DFT results

| Crystal | Symmetry | Theory | Result |
|---|---|---|---|
| YIn2PuSe4 | P2/m | r2SCAN+rVV10 | electron effective mass for density of states calculations 19 mₑ; effective density of states in the conduction band at 300 K 2.1e+21 cm^-3; gap to the next-higher conduction band in the same spin channel 0.00 eV; hole effective mass 0.43 mₑ; valence-band density-of-states effective mass 0.46 mₑ; N_V (300 K) 7.9e+18 cm^-3 |
| CdMn3Br8 | R-3m | r2SCAN+U+rVV10 | electron effective mass for density of states calculations 0.46 mₑ; effective density of states in the conduction band at 300 K 7.8e+18 cm^-3; gap to the next-higher conduction band in the same spin channel 0.43 eV; hole effective mass 2.8 mₑ; valence-band density-of-states effective mass 5.6 mₑ; N_V (300 K) 3.4e+20 cm^-3 |
| NaAg2PuCl6 | R-3 | r2SCAN+rVV10 | electron effective mass for density of states calculations 16 mₑ; effective density of states in the conduction band at 300 K 1.5e+21 cm^-3; gap to the next-higher conduction band in the same spin channel 0.00 eV; energy offset to the CBM of the other spin channel 1.50 eV; valence-band density-of-states effective mass 21 mₑ; N_V (300 K) 2.4e+21 cm^-3 |
| In2Nb6VCl18 | R-3 | r2SCAN+U | electron effective mass for density of states calculations 14 mₑ; effective density of states in the conduction band at 300 K 1.4e+21 cm^-3; gap to the next-higher conduction band in the same spin channel 0.00 eV; energy offset to the CBM of the other spin channel 0.00 eV; hole effective mass 0.77 mₑ; valence-band density-of-states effective mass 0.71 mₑ |
| tetratitanium heptoxide (Ti4O7) | P1 | r2SCAN+U | electron effective mass for density of states calculations 5.1 mₑ; effective density of states in the conduction band at 300 K 2.9e+20 cm^-3; gap to the next-higher conduction band in the same spin channel 0.02 eV; energy offset to the CBM of the other spin channel 0.05 eV; hole effective mass 39 mₑ; valence-band density-of-states effective mass 12 mₑ |
| Tl2NpTe3 | C2/m | r2SCAN+rVV10 | electron effective mass for density of states calculations 12 mₑ; effective density of states in the conduction band at 300 K 1e+21 cm^-3; gap to the next-higher conduction band in the same spin channel 0.00 eV; hole effective mass 0.46 mₑ; valence-band density-of-states effective mass 1.1 mₑ; N_V (300 K) 2.7e+19 cm^-3 |
| CoCm2(SO4)2(TeO3)2 | P-1 | r2SCAN+U | electron effective mass for density of states calculations 8.9 mₑ; effective density of states in the conduction band at 300 K 6.6e+20 cm^-3; gap to the next-higher conduction band in the same spin channel 0.32 eV; energy offset to the CBM of the other spin channel 0.40 eV; hole effective mass 12 mₑ; valence-band density-of-states effective mass 7.5 mₑ |
| CsRb2Au3Sb2 | R-3m | r2SCAN+rVV10 | electron effective mass for density of states calculations 0.33 mₑ; effective density of states in the conduction band at 300 K 4.7e+18 cm^-3; E_CB2 − E_CB1 0.56 eV; hole effective mass 0.52 mₑ; valence-band density-of-states effective mass 2.4 mₑ; N_V (300 K) 9.3e+19 cm^-3 |
| LiMg4V3O12 | I-42d | r²SCAN | electron effective mass for density of states calculations 16 mₑ; effective density of states in the conduction band at 300 K 1.5e+21 cm^-3; E_CB2 − E_CB1 0.00 eV; hole effective mass 14 mₑ; valence-band density-of-states effective mass 16 mₑ; N_V (300 K) 1.6e+21 cm^-3 |
| RbMnOsO6 | P312 | r²SCAN | electron effective mass for density of states calculations 8.3 mₑ; effective density of states in the conduction band at 300 K 6e+20 cm^-3; gap to the next-higher conduction band in the same spin channel 0.00 eV; valence-band density-of-states effective mass 21 mₑ; N_V (300 K) 2.5e+21 cm^-3; valence-band separation E_v1 − E_v2 within the VBM spin channel 0.00 eV |
| K2SrI2Cl2 | I4/mmm | r2SCAN+rVV10 | electron effective mass for density of states calculations 0.38 mₑ; effective density of states in the conduction band at 300 K 6e+18 cm^-3; E_CB2 − E_CB1 0.75 eV; hole effective mass 3.7 mₑ; valence-band density-of-states effective mass 5.2 mₑ; N_V (300 K) 3e+20 cm^-3 |
| inverse spinel nickel aluminate | P4122 | r2SCAN+U | electron effective mass for density of states calculations 8.3 mₑ; effective density of states in the conduction band at 300 K 6e+20 cm^-3; gap to the next-higher conduction band in the same spin channel 0.01 eV; hole effective mass 9.2 mₑ; valence-band density-of-states effective mass 11 mₑ; N_V (300 K) 9.2e+20 cm^-3 |
| BiAlO3 | R-3 | r2SCAN+rVV10 | electron effective mass for density of states calculations 3.5 mₑ; effective density of states in the conduction band at 300 K 1.6e+20 cm^-3; E_CB2 − E_CB1 0.81 eV; hole effective mass 2.0 mₑ; valence-band density-of-states effective mass 3.1 mₑ; N_V (300 K) 1.4e+20 cm^-3 |
| Rb2MoO2S2 | C2/c | r2SCAN+rVV10 | electron effective mass for density of states calculations 4.0 mₑ; effective density of states in the conduction band at 300 K 2e+20 cm^-3; E_CB2 − E_CB1 0.35 eV; hole effective mass 1.9 mₑ; valence-band density-of-states effective mass 4.2 mₑ; N_V (300 K) 2.1e+20 cm^-3 |
| NbI3 | C2/m | r2SCAN+rVV10 | electron effective mass for density of states calculations 10 mₑ; effective density of states in the conduction band at 300 K 8.3e+20 cm^-3; gap to the next-higher conduction band in the same spin channel 0.00 eV; hole effective mass 0.84 mₑ; valence-band density-of-states effective mass 2.8 mₑ; N_V (300 K) 1.1e+20 cm^-3 |
| CsSc5S8 | C2/m | r²SCAN | electron effective mass for density of states calculations 2.5 mₑ; effective density of states in the conduction band at 300 K 9.9e+19 cm^-3; E_CB2 − E_CB1 0.29 eV; hole effective mass 0.78 mₑ; valence-band density-of-states effective mass 1.5 mₑ; N_V (300 K) 4.4e+19 cm^-3 |
| K4OI2 | I4/mmm | r2SCAN+rVV10 | electron effective mass for density of states calculations 0.36 mₑ; effective density of states in the conduction band at 300 K 5.4e+18 cm^-3; E_CB2 − E_CB1 0.99 eV; hole effective mass 2.1 mₑ; valence-band density-of-states effective mass 6.5 mₑ; N_V (300 K) 4.2e+20 cm^-3 |
| KLiSeCl6 | P312 | r2SCAN+rVV10 | electron effective mass for density of states calculations 4.9 mₑ; effective density of states in the conduction band at 300 K 2.7e+20 cm^-3; E_CB2 − E_CB1 0.13 eV; hole effective mass 20 mₑ; valence-band density-of-states effective mass 25 mₑ; N_V (300 K) 3.1e+21 cm^-3 |
| C10H8I2N2Zn | C2/c | r2SCAN+rVV10 | electron effective mass for density of states calculations 5.3 mₑ; effective density of states in the conduction band at 300 K 3.1e+20 cm^-3; E_CB2 − E_CB1 0.00 eV; hole effective mass 9.7 mₑ; valence-band density-of-states effective mass 6.0 mₑ; N_V (300 K) 3.7e+20 cm^-3 |
| C2H5O3Re | P21/c | r2SCAN+rVV10 | electron effective mass for density of states calculations 14 mₑ; effective density of states in the conduction band at 300 K 1.3e+21 cm^-3; E_CB2 − E_CB1 0.00 eV; hole effective mass 12 mₑ; valence-band density-of-states effective mass 11 mₑ; N_V (300 K) 8.8e+20 cm^-3 |
| TlCmTe2 | R-3m | r2SCAN+rVV10 | electron effective mass for density of states calculations 1.9 mₑ; effective density of states in the conduction band at 300 K 6.4e+19 cm^-3; gap to the next-higher conduction band in the same spin channel 0.25 eV; hole effective mass 0.30 mₑ; valence-band density-of-states effective mass 0.30 mₑ; N_V (300 K) 4.1e+18 cm^-3 |
| TlPbAsF6 | P3 | r2SCAN+rVV10 | electron effective mass for density of states calculations 5.1 mₑ; effective density of states in the conduction band at 300 K 2.8e+20 cm^-3; E_CB2 − E_CB1 1.50 eV; hole effective mass 4.8 mₑ; valence-band density-of-states effective mass 5.7 mₑ; N_V (300 K) 3.4e+20 cm^-3 |
| Cu3VTe2S2 | Cmm2 | r²SCAN | electron effective mass for density of states calculations 2.2 mₑ; effective density of states in the conduction band at 300 K 8.1e+19 cm^-3; E_CB2 − E_CB1 0.09 eV; hole effective mass 0.53 mₑ; valence-band density-of-states effective mass 0.55 mₑ; N_V (300 K) 1e+19 cm^-3 |
| RbDyGeBr6 | P312 | r2SCAN+rVV10 | electron effective mass for density of states calculations 2.0 mₑ; effective density of states in the conduction band at 300 K 7.1e+19 cm^-3; E_CB2 − E_CB1 0.30 eV; hole effective mass 7.9 mₑ; valence-band density-of-states effective mass 8.0 mₑ; N_V (300 K) 5.7e+20 cm^-3 |